DFT results

## monoclinic Mo₂TaNbAs₆ (Cm, monoclinic), at 3 gigapascals
HSE results
theoretical electronic band gap: 0.00 eV